LaAc(BO3)2 (No. 15) | r²SCAN | mh* along [101]: 1.5 mₑ | m*h,b: 2.1 mₑ | mh* at 15° from [10−1]: 9.5 mₑ
C14H14S2 (P21/c) | r2SCAN+rVV10 | hole effective mass along [001]: 1.6 mₑ | effective hole mass mh along the reciprocal axis a*: 5.7 mₑ | m*h,b: 10 mₑ